Within r2SCAN with HSE06 band edges, the Pb_Hf defect in baddeleyite-type hafnia (remark: spin-orbit coupling matters here, and is left out; the host's gap may be too narrow; the carriers probably lie mostly on the host's atoms) is found to have a transition level above valence band (0/-2) of 3.05 eV and a transition level below conduction band (0/-2) of 2.63 eV.
a sliding vdW homobilayer of InSe (0° twist, initial stacking AbbA BccB, final stacking AbbA CaaC) (at 1 GPa vertical pressure, sites listed from the bottom up, capitals for anions) was studied in r2SCAN+rVV10 (remark: this method missed its lab check), where its width of a shear domain wall (Frenkel-Kontorova model) equals 2.84 nm.
MeNH2 adsorbed on Si(100)-(2×1), with one H on each dimer atom (non-dissociative adsorption, θ = 0.85 nm⁻²) was studied in r2SCAN+rVV10, where its net Bader charge on the adsorbate equals 0.01 e and its vacuum level shift on adsorption equals -0.43 eV.
Within harmonic transition-state theory on r2SCAN+rVV10//rev-vdW-DF2, H transfer from adsorbed CH3OH to adsorbed acac, giving Hacac* + CH3O*, on Ir(111) (Hacac: acetylacetone (enol), acac: acetylacetonate) (remark: the same calculation in rev-vdW-DF2 missed its lab check on barriers) is found to have a log10 of the forward rate constant in s⁻¹ (200 °C, per site at unit coverages) of 10.4, a log10 of the forward rate constant in s⁻¹ (300 °C, per site at unit coverages) of 10.8 and a log10 of the forward rate constant in s⁻¹ (400 °C, per site at unit coverages) of 11.2.
an isolated neutral Na–Mg atom pair (lowest state found, head-on (180° c.m. scattering), c.m. energies) was studied in scalar-relativistic ωB97M-V (remark: not checked against measurements), where its distance of closest approach (at 1000 eV) equals 0.3365 Å and its distance of closest approach (at 3000 eV) equals 0.2038 Å.
B19 RhMo in #51 ((111)-oriented single crystal, current direction [1-10], completely diffuse boundary scattering at the surfaces) was studied in PBEsol + a Boltzmann size-effect model (remark: not checked against measurements; its bulk resistivity comes from a calculation that missed its lab check; the lattice has imaginary phonons at 295 K in one or more functionals), where its square-wire resistivity at 295 K (5 nm wide) equals 23.8 μΩ cm, its square-wire resistivity at 295 K (10 nm wide) equals 17.3 μΩ cm and its square-wire resistivity at 295 K (20 nm wide) equals 14.0 μΩ cm.
An O atom (bonded to 4 In; to 3 In and 1 Zn without the defect; 2.81 Å from the defect) at interstitial H (charge -1; as a hydroxyl; nearest metals Zn at 2.3 Å, In at 2.6 Å, Zn at 2.9 Å, In at 2.9 Å and Ga at 2.9 Å) in low-density amorphous structure of InGaZnO4 at 5.53 grams per cubic centimetre was studied in r²SCAN (remark: such values missed their lab check; a learned potential made the glass; metals trap two of the electrons, and in HSE06 such forms are almost never as stable as charge +1), where its quadrupole coupling C_Q of ¹⁷O equals 2.36 MHz and its field-gradient asymmetry η equals 0.70.
A Zn atom (neighbours O at 1.95, 1.97 and 2.15 Å; H at 1.61 Å; nearest metal Zn at 2.68 Å; 1.61 Å from the defect) at interstitial H (charge -1; as H on metal; nearest metals Zn at 1.6 Å, Zn at 1.7 Å, Zn at 2.7 Å, Zn at 2.8 Å and In at 2.8 Å) in amorphous ternary oxide containing indium and zinc in a mole ratio of 1 to 5 was studied in r2SCAN ΔSCF (remark: not checked against measurements; a learned potential made the glass; usually not the lowest form at this charge; without the cell's charged background, about 0.2 eV higher per unit of positive charge), where its core-level Zn 2p binding-energy shift (relative to its element's mean in the defect-free film) equals 0.15 eV.